Computed values

neutral loss of PH3 on electron ionization of gaseous NiCl2(PH3) (products: NiCl2⁺ + PH3 + 2 e⁻)
functional: ωB97M-V//ωB97X-D3(BJ)
remark: not checked against measurements; a ground state's spin is unsure; spin-contaminated
thermochemical threshold energy at 0 K: 12.15 eV

electron-induced loss of a singly charged chlorine cation from gas-phase TiCl4(OH2) leaving neutral TiCl3(OH2) and 2 free electrons
functional: ωB97M-V//ωB97X-D3(BJ)
remark: not checked against measurements
thermochemical threshold energy at 0 K: 15.98 eV

the gas-phase dissociative electron attachment e⁻ + PbCl2 → PbCl⁻ + Cl
functional: CCSD(T)//ωB97X-D3(BJ)
remark: not checked against measurements
thermochemical threshold energy at 0 K: 2.12 eV

the gas-phase ion-pair formation e⁻ + Ti(O)H → TiH⁺ + O⁻ + e⁻
functional: B2GP-PLYP-D3(BJ)//ωB97X-D3(BJ)
remark: not checked against measurements
thermochemical threshold energy at 0 K: 12.32 eV

the gas-phase dissociative electron attachment e⁻ + MeNHNH2 → NHMe⁻ + NH2, parent molecule: methylhydrazine
functional: ωB97M-V//ωB97X-D3(BJ)
remark: not checked against measurements
thermochemical threshold energy at 0 K: 2.32 eV

electron-induced loss of a singly charged fluorine cation from gas-phase SnH2F2 leaving neutral SnH2F and 2 free electrons
functional: ωB97M-V//ωB97X-D3(BJ)
remark: not checked against measurements
thermochemical threshold energy at 0 K: 22.46 eV

CoCl(OH2)⁺ formation from gas-phase CoCl2(OH2) (e⁻ + CoCl2(OH2) → CoCl(OH2)⁺ + Cl + 2e⁻)
functional: PBE0-D3(BJ)//ωB97X-D3(BJ)
remark: not checked against measurements
thermochemical threshold energy at 0 K: 11.25 eV

electron-induced loss of a singly charged fluorine cation from gas-phase ZrFCl leaving neutral ZrCl and 2 free electrons
functional: PBE0-D3(BJ)//ωB97X-D3(BJ)
remark: not checked against measurements; a ground state's spin is unsure
thermochemical threshold energy at 0 K: 24.08 eV

the gas-phase dissociative ionization e⁻ + IrS3 → IrS2 + S⁺ + 2 e⁻
functional: CCSD(T)//ωB97X-D3(BJ)
remark: not checked against measurements; some of this molecule's thresholds have a large triples correction
thermochemical threshold energy at 0 K: 14.04 eV

dissociative attachment (e + Sb(OH) → OH⁻ + Sb, gas phase)
functional: PBE0-D3(BJ)//ωB97X-D3(BJ)
remark: not checked against measurements
thermochemical threshold energy at 0 K: 1.42 eV

gas-phase dissociative electron attachment e⁻ + La(vinyl)Cl2 → La(vinyl)Cl⁻ (rearranged) + Cl
functional: r²SCAN-D4//ωB97X-D3(BJ)
remark: not checked against measurements
thermochemical threshold energy at 0 K: 4.53 eV

gas-phase dissociative ionization e⁻ + IrCp(CO) → Ir(CO) + Cp⁺ + 2 e⁻
functional: B2GP-PLYP-D3(BJ)//ωB97X-D3(BJ)
remark: not checked against measurements; a ground state's spin is unsure
thermochemical threshold energy at 0 K: 11.43 eV

SnH⁺ formation from gas-phase SnHI (e⁻ + SnHI → SnH⁺ + I + 2e⁻)
functional: PBE0-D3(BJ)//ωB97X-D3(BJ)
remark: not checked against measurements
thermochemical threshold energy at 0 K: 10.10 eV

gas-phase dissociative electron attachment e⁻ + AsCl2(NEt2) → AsCl(NEt2) + Cl⁻
functional: ωB97M-V//ωB97X-D3(BJ)
remark: not checked against measurements
thermochemical threshold energy at 0 K: -0.27 eV

Fe(CO)3⁻ formation from gaseous Fe(C2H4)(CO)3 by electron-induced dipolar dissociation with loss of C2H4⁺
functional: B2GP-PLYP-D3(BJ)//ωB97X-D3(BJ)
remark: not checked against measurements; a ground state's spin is unsure; spin-contaminated
thermochemical threshold energy at 0 K: 9.64 eV

TiCl2 + I⁻ channel of DEA to gaseous TiCl2I
functional: CCSD(T)//ωB97X-D3(BJ)
remark: not checked against measurements
thermochemical threshold energy at 0 K: 0.11 eV

the gas-phase dissociative electron attachment e⁻ + MoO2Cl(NMe2) → MoO2Cl + NMe2⁻
functional: B2GP-PLYP-D3(BJ)//ωB97X-D3(BJ)
remark: not checked against measurements
thermochemical threshold energy at 0 K: 3.43 eV

gas-phase dissociative ionization e⁻ + borazine → H5B3N3 (SMILES [B]1NBNBN1) + H⁺ + 2 e⁻
functional: PBE0-D3(BJ)//ωB97X-D3(BJ)
remark: not checked against measurements
thermochemical threshold energy at 0 K: 18.05 eV

gas-phase dissociative electron attachment e⁻ + BMeI2 → BMeI⁻ + I
functional: ωB97M-V//ωB97X-D3(BJ)
remark: not checked against measurements
thermochemical threshold energy at 0 K: 2.38 eV

GeH(NH2)⁻ formation through loss of neutral NH2 in DEA to gaseous GeH(NH2)2
functional: CCSD(T)//ωB97X-D3(BJ)
remark: not checked against measurements
thermochemical threshold energy at 0 K: 1.68 eV

reaction RuClBr(g) + e⁻ → RuCl⁻(g) + Br(g)
functional: ωB97M-V//ωB97X-D3(BJ)
remark: not checked against measurements
thermochemical threshold energy at 0 K: 1.94 eV

the gas-phase dissociative ionization e⁻ + CCl2Br2 → CCl2Br⁺ + Br + 2 e⁻
functional: CCSD(T)//ωB97X-D3(BJ)
thermochemical threshold energy at 0 K: 10.24 eV

electron-induced fragmentation of gas-phase LiI into I⁺, a neutral lithium atom and 2 outgoing electrons
functional: ωB97M-V//ωB97X-D3(BJ)
remark: not checked against measurements
thermochemical threshold energy at 0 K: 13.81 eV

the gas-phase dissociative electron attachment e⁻ + Co(CO)(NO)(PH3) → Co(CO)(PH3) + NO⁻
functional: ωB97M-V//ωB97X-D3(BJ)
remark: not checked against measurements; the double hybrid and the other functionals disagree; spin-contaminated
thermochemical threshold energy at 0 K: 1.55 eV

the gas-phase dissociative electron attachment e⁻ + SbHMe2 → SbHMe + CH3⁻
functional: CCSD(T)//ωB97X-D3(BJ)
remark: not checked against measurements
thermochemical threshold energy at 0 K: 2.37 eV

gas-phase dissociative ionization e⁻ + YH(NHMe)2 → Y(NHMe)2 + H⁺ + 2 e⁻
functional: ωB97M-V//ωB97X-D3(BJ)
remark: not checked against measurements
thermochemical threshold energy at 0 K: 16.59 eV

reaction CBrI3(g) + e⁻ → CI3⁻(g) + Br(g)
functional: ωB97M-V//ωB97X-D3(BJ)
remark: not checked against measurements
thermochemical threshold energy at 0 K: -0.23 eV

the gas-phase dissociative ionization e⁻ + Ta(NtBu)(NEtMe)3 → Ta(NtBu)(NEtMe)2⁺ (rearranged) + NEtMe + 2 e⁻
functional: r²SCAN-D4//ωB97X-D3(BJ)
remark: not checked against measurements
thermochemical threshold energy at 0 K: 9.30 eV

electron-induced loss of a singly charged oxygen cation from gas-phase OsO3F leaving neutral OsO2F and 2 free electrons
functional: CCSD(T)//ωB97X-D3(BJ)
remark: not checked against measurements; some of this molecule's thresholds have a large triples correction
thermochemical threshold energy at 0 K: 17.28 eV

gas-phase dissociative ionization e⁻ + i-C3F7 → CF3CCF3⁺ (rearranged) + F + 2 e⁻, parent molecule: heptafluoroisopropyl radical
functional: ωB97M-V//ωB97X-D3(BJ)
remark: not checked against measurements
thermochemical threshold energy at 0 K: 13.13 eV

FeI2⁻ formation from gaseous FeI2(CO) by electron-induced dipolar dissociation with loss of CO⁺
functional: CCSD(T)//ωB97X-D3(BJ)
remark: not checked against measurements
thermochemical threshold energy at 0 K: 12.30 eV

gas-phase dissociative electron attachment e⁻ + Ge(NMe2)4 → Ge(NMe2)3⁻ + NMe2
functional: B2GP-PLYP-D3(BJ)//ωB97X-D3(BJ)
remark: not checked against measurements
thermochemical threshold energy at 0 K: 1.40 eV